With DFT-r2SCAN, we obtain for Ba₂IrO₄ (P2₁/c, #14) a mean atoms-in-molecules (AIM) charge on Ba of 1.59 e, a mean atoms-in-molecules (AIM) charge on Ir of 1.45 e and a mean atoms-in-molecules (AIM) charge on O of -1.15 e.

With DFT-r2SCAN, we obtain for NbPt14Zn (P4/mmm) a mean atoms-in-molecules (AIM) charge on Nb of 1.75 e, a mean atoms-in-molecules (AIM) charge on Pt of -0.18 e and a mean atoms-in-molecules (AIM) charge on Zn of 0.83 e.

With r²SCAN+rVV10, we obtain for Rb2PoBr2Cl4 (I4/m) a mean atoms-in-molecules (AIM) charge on Rb of 0.88 e, a mean atoms-in-molecules (AIM) charge on Po of 1.88 e, a mean atoms-in-molecules (AIM) charge on Br of -0.56 e and a mean atoms-in-molecules (AIM) charge on Cl of -0.63 e.

With DFT-r2SCAN, we obtain for Nb3Mo2Ir (Cmmm) a mean atoms-in-molecules (AIM) charge on Nb of 0.90 e, a mean atoms-in-molecules (AIM) charge on Mo of -0.49 e and a mean atoms-in-molecules (AIM) charge on Ir of -1.71 e.